Calculated properties

| crystal | symmetry | method | result |
|---|---|---|---|
| Zr7TaCo2Ni2 | Cmm2, #35 | MACE-MPA-0 (machine-learned potential) | arithmetic mean of the Voigt and Reuss shear moduli 34.78 GPa; polycrystalline Young's modulus (Hill) 95.91 GPa; ω_max(Γ) of the simulation cell 190.8 cm^-1; formation energy referenced to the Cmme phases of Ta4CoNi and Zr4CoNi 11.27 meV atom⁻¹; ν (Hill average) 0.379; longitudinal sound velocity v_l (polycrystalline) 4.701 km/s |
| Ga2Al2Sb3P | Pm, #6 | SevenNet-0 (machine-learned potential) | arithmetic mean of the Voigt and Reuss shear moduli 18.64 GPa; polycrystalline Young's modulus (Hill) 49.68 GPa; ω_max(Γ) of the simulation cell 378.1 cm^-1; formation energy referenced to the R3m phases of GaAlSb2 and GaAlP2 45.21 meV atom⁻¹; ν (Hill average) 0.333; empirical Vickers hardness estimate 2.814 GPa |
| LaCrAs2 | R-3m, #166 | MACE-MPA-0 (machine-learned potential) | arithmetic mean of the Voigt and Reuss shear moduli 40.95 GPa; polycrystalline Young's modulus (Hill) 102.7 GPa; elastic tensor component C11 128.5 GPa; elastic tensor component C12 32.94 GPa; elastic tensor component C13 53.72 GPa; elastic tensor component C33 91.05 GPa |
| NaLiTe | P-62m, #189 | SevenNet-0 (machine-learned potential) | arithmetic mean of the Voigt and Reuss shear moduli 10.53 GPa; polycrystalline Young's modulus (Hill) 26.87 GPa; elastic tensor component C11 33.02 GPa; elastic tensor component C12 13.07 GPa; elastic tensor component C13 12.01 GPa; elastic tensor component C33 39.70 GPa |
| Ag3GeS4 | Pmn2_1, #31 | PET-MAD-S 1.6 (machine-learned potential) | arithmetic mean of the Voigt and Reuss shear moduli 7.41 GPa; polycrystalline Young's modulus (Hill) 21.12 GPa; ν (Hill average) 0.425; longitudinal sound velocity v_l (polycrystalline) 3.429 km/s; polycrystalline shear wave velocity 1.235 km/s; θ_D^el 148.1 K |
| HfSe3 (hafnium triselenide) | P2_1/m, #11 | rVV10 | arithmetic mean of the Voigt and Reuss shear moduli 20.42 GPa; polycrystalline Young's modulus (Hill) 51.55 GPa; ν (Hill average) 0.262 |
| In2Al3O8 | C2/m, #12 | MACE-MPA-0 (machine-learned potential) | arithmetic mean of the Voigt and Reuss shear moduli 54.49 GPa; polycrystalline Young's modulus (Hill) 147.0 GPa; ω_max(Γ) of the simulation cell 652.4 cm^-1; ν (Hill average) 0.348; longitudinal sound velocity v_l (polycrystalline) 6.750 km/s; polycrystalline shear wave velocity 3.256 km/s |
| Ba2TiS3Se | Immm, #71 | PBEsol | arithmetic mean of the Voigt and Reuss shear moduli 28.72 GPa; polycrystalline Young's modulus (Hill) 74.38 GPa; ν (Hill average) 0.295; longitudinal sound velocity v_l (polycrystalline) 4.622 km/s; polycrystalline shear wave velocity 2.492 km/s; θ_D^el 281.3 K |
| Mg2TeO5 | C2/c, #15 | PBEsol | arithmetic mean of the Voigt and Reuss shear moduli 67.58 GPa; polycrystalline Young's modulus (Hill) 173.1 GPa; ν (Hill average) 0.281 |
| RhTaO4 | P2/c, #13 | MACE-MPA-0 (machine-learned potential) | arithmetic mean of the Voigt and Reuss shear moduli 64.85 GPa; polycrystalline Young's modulus (Hill) 174.7 GPa; ν (Hill average) 0.347; longitudinal sound velocity v_l (polycrystalline) 5.742 km/s; polycrystalline shear wave velocity 2.777 km/s; θ_D^el 412.3 K |
| Sc4AgZn5 | P4/mmm, #123 | MACE-MPA-0 (machine-learned potential) | arithmetic mean of the Voigt and Reuss shear moduli 34.46 GPa; polycrystalline Young's modulus (Hill) 87.67 GPa; elastic tensor component C11 88.40 GPa; elastic tensor component C12 54.94 GPa; elastic tensor component C13 51.77 GPa; elastic tensor component C33 83.70 GPa |
| BaLa5Sb6 | C2/m, #12 | MACE-MPA-0 (machine-learned potential) | arithmetic mean of the Voigt and Reuss shear moduli 28.55 GPa; polycrystalline Young's modulus (Hill) 70.77 GPa; ν (Hill average) 0.239; longitudinal sound velocity v_l (polycrystalline) 3.767 km/s; polycrystalline shear wave velocity 2.205 km/s; θ_D^el 218.8 K |
| MgCd2Zn2S5 | Cm, #8 | PET-MAD-S 1.6 (machine-learned potential) | arithmetic mean of the Voigt and Reuss shear moduli 22.77 GPa; polycrystalline Young's modulus (Hill) 61.17 GPa; ν (Hill average) 0.343; longitudinal sound velocity v_l (polycrystalline) 4.868 km/s; polycrystalline shear wave velocity 2.381 km/s; θ_D^el 282.8 K |
| Cd3Hg2Zn2S7 | R3m | PBEsol | arithmetic mean of the Voigt and Reuss shear moduli 19.53 GPa; polycrystalline Young's modulus (Hill) 53.19 GPa; elastic tensor component C11 91.75 GPa; elastic tensor component C12 47.62 GPa |
| W2Mo3N5 | P-6m2, #187 | PET-MAD-S 1.6 (machine-learned potential) | arithmetic mean of the Voigt and Reuss shear moduli 112.2 GPa; polycrystalline Young's modulus (Hill) 299.5 GPa; elastic tensor component C11 475.8 GPa; elastic tensor component C12 192.2 GPa; elastic tensor component C13 207.1 GPa; elastic tensor component C33 571.7 GPa |
| LuBiO4 | P2_1/c, #14 | PBEsol | arithmetic mean of the Voigt and Reuss shear moduli 54.06 GPa; polycrystalline Young's modulus (Hill) 141.4 GPa; ν (Hill average) 0.308; longitudinal sound velocity v_l (polycrystalline) 4.509 km/s; polycrystalline shear wave velocity 2.377 km/s |
| LiSrBi | P4/nmm | PET-OMAD-S (machine-learned potential) | arithmetic mean of the Voigt and Reuss shear moduli 21.42 GPa; polycrystalline Young's modulus (Hill) 52.22 GPa; elastic tensor component C11 63.98 GPa; elastic tensor component C12 14.26 GPa; elastic tensor component C13 20.24 GPa; elastic tensor component C33 43.57 GPa |
| eta-Ti3N2 | R-3m, #166 | PET-MAD-S 1.6 (machine-learned potential) | arithmetic mean of the Voigt and Reuss shear moduli 104.3 GPa; polycrystalline Young's modulus (Hill) 265.8 GPa; elastic tensor component C11 376.5 GPa; elastic tensor component C12 94.22 GPa; elastic tensor component C13 114.8 GPa; elastic tensor component C33 362.6 GPa |
| Ba2FeCu3Ga10 | Cm, #8 | PET-OMat-S (machine-learned potential) | arithmetic mean of the Voigt and Reuss shear moduli 35.50 GPa; polycrystalline Young's modulus (Hill) 88.39 GPa; ω_max(Γ) of the simulation cell 294.8 cm^-1; formation energy referenced to the Immm phases of BaFe2Ga5 and BaCu2Ga5 -4.798 meV atom⁻¹; ν (Hill average) 0.245; longitudinal sound velocity v_l (polycrystalline) 4.001 km/s |
| Ca3PBr3 | Pm-3m, #221 | PET-OMAD-S (machine-learned potential) | arithmetic mean of the Voigt and Reuss shear moduli 26.74 GPa; polycrystalline Young's modulus (Hill) 65.82 GPa; elastic tensor component C11 95.49 GPa; elastic tensor component C12 13.33 GPa; elastic tensor component C44 19.93 GPa; ν (Hill average) 0.231 |
| MgCdS2 | Cm, #8 | PBEsol | arithmetic mean of the Voigt and Reuss shear moduli 17.72 GPa; polycrystalline Young's modulus (Hill) 48.38 GPa; ν (Hill average) 0.365; longitudinal sound velocity v_l (polycrystalline) 4.857 km/s; polycrystalline shear wave velocity 2.240 km/s; θ_D^el 261.9 K |
| K3Ag3Sb2 | R-3m, #166 | HSE06 | arithmetic mean of the Voigt and Reuss shear moduli 9.25 GPa; polycrystalline Young's modulus (Hill) 23.97 GPa; elastic tensor component C11 34.67 GPa; elastic tensor component C12 10.20 GPa; elastic tensor component C13 12.27 GPa; elastic tensor component C33 37.51 GPa |
| Be3ZnSeTe3 | Pmm2 | PBEsol | arithmetic mean of the Voigt and Reuss shear moduli 36.96 GPa; polycrystalline Young's modulus (Hill) 92.18 GPa; ν (Hill average) 0.247; longitudinal sound velocity v_l (polycrystalline) 4.595 km/s; polycrystalline shear wave velocity 2.664 km/s; θ_D^el 313.7 K |
| Sr3Au2Al7 | R-3m, #166 | PET-OMat-S (machine-learned potential) | arithmetic mean of the Voigt and Reuss shear moduli 37.49 GPa; polycrystalline Young's modulus (Hill) 92.21 GPa; ν (Hill average) 0.230; longitudinal sound velocity v_l (polycrystalline) 4.483 km/s; polycrystalline shear wave velocity 2.655 km/s; θ_D^el 312.5 K |